[r2SCAN] Sc8As3PSe3 (R-3m, #166): mean net atomic charge of Sc from Bader analysis = 1.54 e, mean net atomic charge of As from Bader analysis = -1.91 e, mean net atomic charge of P from Bader analysis = -1.94 e, mean net atomic charge of Se from Bader analysis = -1.54 e
[r2SCAN] La5AuGa2 (I4/mcm, #140): mean net atomic charge of La from Bader analysis = 1.01 e, mean net atomic charge of Au from Bader analysis = -2.13 e, mean net atomic charge of Ga from Bader analysis = -1.47 e
[r2SCAN+rVV10] CsCl-type indium(II) telluride: mean net atomic charge of In from Bader analysis = 0.65 e, mean net atomic charge of Te from Bader analysis = -0.65 e
[r2SCAN] silver metatitanate (C2/c, #15): mean net atomic charge of Ag from Bader analysis = 0.60 e, mean net atomic charge of Ti from Bader analysis = 2.32 e, mean net atomic charge of O from Bader analysis = -1.17 e
[r2SCAN] CaAl2SiO6 (C2): mean net atomic charge of Ca from Bader analysis = 1.62 e, mean net atomic charge of Al from Bader analysis = 2.58 e, mean net atomic charge of Si from Bader analysis = 3.32 e, mean net atomic charge of O from Bader analysis = -1.69 e
[r2SCAN+rVV10] RbK2CdBr5 (I4/mcm, #140): mean net atomic charge of Rb from Bader analysis = 0.87 e, mean net atomic charge of K from Bader analysis = 0.85 e, mean net atomic charge of Cd from Bader analysis = 1.00 e, mean net atomic charge of Br from Bader analysis = -0.71 e
[r2SCAN] SrCrNiAs2 (I-4m2, #119): mean net atomic charge of Sr from Bader analysis = 1.44 e, mean net atomic charge of Cr from Bader analysis = 0.87 e, mean net atomic charge of Ni from Bader analysis = -0.02 e, mean net atomic charge of As from Bader analysis = -1.14 e
[r2SCAN+U] CuNiCrO4 (Imma): mean net atomic charge of Cu from Bader analysis = 1.18 e, mean net atomic charge of Ni from Bader analysis = 1.39 e, mean net atomic charge of Cr from Bader analysis = 1.95 e, mean net atomic charge of O from Bader analysis = -1.13 e
[r2SCAN] cesium magnesium ferrocyanide (Fm-3m, #225): mean net atomic charge of Cs from Bader analysis = 0.92 e, mean net atomic charge of Mg from Bader analysis = 1.77 e, mean net atomic charge of Fe from Bader analysis = 1.04 e, mean net atomic charge of C from Bader analysis = 0.82 e, mean net atomic charge of N from Bader analysis = -1.59 e
[r2SCAN+rVV10] CsLaTeBr2 (Cmcm): mean net atomic charge of Cs from Bader analysis = 0.83 e, mean net atomic charge of La from Bader analysis = 1.86 e, mean net atomic charge of Te from Bader analysis = -1.20 e, mean net atomic charge of Br from Bader analysis = -0.75 e
[r2SCAN+rVV10] CaGaSb (Pnma, #62): mean net atomic charge of Ca from Bader analysis = 1.39 e, mean net atomic charge of Ga from Bader analysis = -0.25 e, mean net atomic charge of Sb from Bader analysis = -1.14 e
[r2SCAN+U] Ca3Fe3SbSi2O14 (P321, #150): mean net atomic charge of Ca from Bader analysis = 1.67 e, mean net atomic charge of Fe from Bader analysis = 1.90 e, mean net atomic charge of Sb from Bader analysis = 3.06 e, mean net atomic charge of Si from Bader analysis = 3.30 e, mean net atomic charge of O from Bader analysis = -1.45 e
[r2SCAN] Sr2AuNpS5 (Cmc21): mean net atomic charge of Sr from Bader analysis = 1.56 e, mean net atomic charge of Au from Bader analysis = 0.15 e, mean net atomic charge of Np from Bader analysis = 2.02 e, mean net atomic charge of S from Bader analysis = -1.06 e
[r2SCAN] YPd2Ge (Pnma, #62): mean net atomic charge of Y from Bader analysis = 1.77 e, mean net atomic charge of Pd from Bader analysis = -0.79 e, mean net atomic charge of Ge from Bader analysis = -0.19 e
[r2SCAN] Y2ZnRhO6 (P21/c): mean net atomic charge of Y from Bader analysis = 2.25 e, mean net atomic charge of Zn from Bader analysis = 1.37 e, mean net atomic charge of Rh from Bader analysis = 1.55 e, mean net atomic charge of O from Bader analysis = -1.24 e
[r2SCAN] RbLiTeO3·2H2O (P1, #1): mean net atomic charge of Rb from Bader analysis = 0.89 e, mean net atomic charge of Li from Bader analysis = 0.90 e, mean net atomic charge of H from Bader analysis = 0.63 e, mean net atomic charge of Te from Bader analysis = 2.23 e, mean net atomic charge of O from Bader analysis = -1.31 e